DFT results

compound & space group & theory & formation energy [eV/atom] \\
\hline
BaCaAs & I4/mmm & r2SCAN+rVV10 & -1.18 \\
Cr3Si-type Ti$_3$Pt & - & r2SCAN+rVV10 & -0.69 \\
Li11Ir7Pt4Ga22 & I4/mmm & DFT-r2SCAN & -0.58 \\
LaNi$_2$Th$_2$N$_5$ & Immm & DFT-PBEsol & -1.12 \\
TlBiCl$_6$ & R-3 & vdW-DF3-opt2 & -0.97 \\
BaCaO2 & P63mc & DFT-r2SCAN & -2.81 \\
LuCuGe & Pnma & DFT-PBEsol & -0.68 \\
ZrP2S6 & P42/m & vdW-DF3-opt2 & -0.70 \\